Calculated properties

1. amorphous phase of In-Ga-Zn-O with 1:1:4 cation stoichiometry, Zn atom (bonded to 4 O at 1.93 to 2.02 Å), pristine, quenched model 1: r2SCAN (remark: such values missed their lab check; a learned potential made the glass) nuclear quadrupole coupling constant C_Q of ⁶⁷Zn 21.4 MHz, quadrupolar asymmetry parameter η<sub>Q</sub> 0.84
2. amorphous In-Zn-O with In:Zn = 1:1, Zn atom (bonded to 4 O; 3.26 Å from the defect) at an O vacancy holding one H (charge +1; as H on metal; the missing O was bonded to 3 In and 1 Zn; nearest metals In at 2.0 Å, In at 2.3 Å, In at 2.5 Å, Zn at 2.6 Å and Zn at 2.6 Å): LAK on r2SCAN geometries (remark: such values missed their lab check; a learned potential made the glass) nuclear quadrupole coupling constant C_Q of ⁶⁷Zn -19.9 MHz